Calculated properties

At the GGA-PBEsol level, Mg2SiSe4 (Fd-3m) shows a shear modulus (Hill average) of 29.60 GPa, a Young's modulus (Hill average) of 76.99 GPa, an elastic constant C11 of 94.52 GPa, an elastic constant C12 of 49.32 GPa, an elastic constant C44 of 35.45 GPa and a Poisson's ratio (Hill average) of 0.301.